{"formula": "SrO4Br2", "sg": "No. 68", "xc": "HSE06+D3", "volume [Å³/atom]": 18}
{"formula": "RhAuCu4", "sg": "F-43m", "xc": "HSE06 hybrid DFT", "calculated E_g [eV]": 0.0}